PBEsol predicts that a random distribution of scandium vacancies in Al3Sc intermetallic (Pm-3m, cubic) (c = 12.0/100 per lattice site, or 48% relative to Sc sites only) has an RMS atomic displacement from lattice sites of 0.12 Å and a largest principal strain against the perfect crystal at equal volume (in any cell, uncertain by up to 2 points) of 0.4 %.
B2GP-PLYP-D3(BJ)//ωB97X-D3(BJ) gives the gas-phase dissociation Si(vinyl)F3 → Si(vinyl)F2 + F (remark: not checked against measurements) a bond dissociation energy at 0 K of 6.96 eV.
ωB97X-D3(BJ) predicts that the gas-phase oxidative-addition pathway from RhCl3 + SiH4 to RhH(SiH3)Cl3 has a length of the silicon–hydrogen bond that reacts in the second reactant of 1.48 Å, a Mayer bond order of the second reactant's reacting silicon–hydrogen bond of 0.96 and a q_Hirshfeld(Si) in reactant 2 of 0.29 e.
PBEsol gives interstitial F at the (103)[010] symmetric tilt grain boundary in C11b MoSi2 (one solute atom per 0.99 nm²) (remark: not checked against measurements) a change in Griffith work of interfacial separation per solute atom (Rice-Wang, negative if embrittling), solute kept at the site where cleavage finds it of -4.62 eV.
r2SCAN+rVV10 predicts that the reaction [C2H5O]* + Mo(NtBu)2(NMe2)2 → NMe2* + [C2H5O]Mo(NtBu)2(NMe2) (Mo(NtBu)2(NMe2)2 = bis(tert-butylimido)bis(dimethylamido)molybdenum) at a full inhibitor layer of ethanol (bound by EtOH → C2H5O* + ½ H2; 6.7 per nm²), less one molecule per cell, on bare W(110) (1.48 nm² cell) (remark: not checked against measurements; a higher saddle may lie on the way; an inhibitor lifts off the surface, over an unknown barrier; an unconfirmed saddle; the reference layer relaxed to a lower form) has an energy of the transition state with respect to the separated reactants of 2.32 eV and a reaction barrier from the adsorbed state of 3.18 eV.
r2SCAN+rVV10 gives N-doped Pca2₁ ZrO2 with N substituting on 3.12% of the anion sublattice and compensating O vacancies on 1.56% of O sites (zero stress, Zr32O61N2 supercell, lowest-energy unconstrained polarization switching path found for 32 formula units) a cell volume per cation at the saddle point of 33.94 Å^3 and a theoretical VBM–CBM gap (at the transition state) of 3.87 eV.
r2SCAN predicts that diamond-structure Ge (Fd-3m) in which Sb replaces 0.781% of the atoms (N_Sb = 3.4×10²⁰ cm⁻³) (neutral dopants in a periodic supercell, undoped r2SCAN lattice parameters, without SOC, CBM taken at L) (remark: not checked against measurements; the sampled k-points may miss some valleys) has a penetration of the Fermi level into the conduction band of 0.290 eV.
RPBE gives an ordered alloy with Y substituting for 1 of 6 Al atoms in aluminum nitride AlN (P63mc, hexagonal) (wurtzite-type, uncharged Al5YN6 cell in space group P31m, [0001] tensile loading with all other stresses relaxed to zero) a σ_true (tension, ε = 1%) of 2.50 GPa, a σ_true (tension, ε = 2.5%) of 6.29 GPa, a σ_true (tension, ε = 5%) of 12.5 GPa, a σ_true (tension, ε = 7.5%) of 18.3 GPa, a σ_true (tension, ε = 10%) of 23.3 GPa and a σ_true (tension, ε = 12.5%) of 26.7 GPa.